Calculations on a two-dimensional (2D) nanosheet of PbSnS2 (space group P21/c) (layer count 2) with DFT (r2SCAN) yield an electron affinity of 2.91 eV.